formula; case; method; change of the cell's net moment with one Cu atom added [μB]
orthorhombic BeSiN2; Cu interstitial (Cu_i); r²SCAN; 1